Compound, Space group, Functional, Result, measured
Bi4O3(PO4)2, P1, GGA-PBE, formation energy from the elements -1.66 eV/atom, -
L10 CoPt, P4/mmm, GGA-PBE, ρ 15.60 g/cm³; energy relative to the most stable decomposition products -9 meV/atom; cohesive energy per atom 5.36 eV/atom; D(E_F) 1.04 per eV per atom, CoPt (phase not stated): density = 15.7 g/cm³ (X-ray density)
monoclinic zinc beryllium chromium nitride (ZnBe2CrN4), Pc, HSE, computed band gap 2.14 eV, -
TlCN, R3m, r2SCAN+rVV10, magnetic moment per atom 0.00 μ_B/atom, -
trigonal lithium indium molybdenum oxide (LiInMo3O8), P3m1, "G0W0@r2SCAN, before the exciton", computed G0W0 band gap without excitonic effects 2.69 eV, -
Li2ZnO2, I-42d, r²SCAN, formation energy from the elements -1.77 eV/atom, -
full-Heusler Co2MnSb, -, GGA-PBE, V/N 13.6 A^3/atom, -
tetragonal hafnium zirconium oxide (Hf2Zr3O10), I4/mmm, r²SCAN, magnetic moment per atom 0.00 μ_B/atom, -
tetragonal Cs2SrBr2Cl2, I4/mmm, an optimally tuned hybrid (PBE-based), tuned fraction of short-range exact exchange 53.0 %; spatial spread of the Wannier orbital on which the hybrid functional is tuned 1.98 Å², -
rhombohedral rubidium ruthenium bromide (RbRuBr6), R-3m, r²SCAN, magnetization μ_0M (r2SCAN) 0.00 T, -
laurionite (lead chloride hydroxide), -, r2SCAN+rVV10, ρ 6.30 g/cm³; energy relative to the most stable decomposition products -36 meV/atom; cohesive energy per atom 3.73 eV/atom, "density = 6.24 g/cm³ (laurionite, specific gravity)"
monoclinic HfMn6Be6 intermetallic, C2/m, r²SCAN, formation energy from the elements -0.08 eV/atom, -
tetragonal CeAsS, P4/nmm, r²SCAN, formation energy from the elements -1.82 eV/atom, -
orthorhombic sodium manganese chloride (Na4MnCl5), Cmcm, r2SCAN+U+rVV10, computed E_g^dir 1.68 eV, -
trigonal thallium strontium oxide (Tl2SrO2), P-3m1, HSE, computed E_g^dir 2.65 eV, -
trigonal calcium dichloride, P-3m1, DD-RSH-CAM, computed band gap 8.99 eV, "CaCl2 (Pnnm): band gap = 10.5 eV (single crystal, XPS and quantum yield)"